First-principles data

Crystal  Space group  Theory  Computed smallest direct gap [eV]
ordered Ge0.5Si1.5MoN4  #156  HSE  2.13
HeK2SiF6  Fm-3m  HSE  10.39
LiTaS2  #160  HSE  2.20
Th(SO4)(SeO3)  #31  HSE  6.43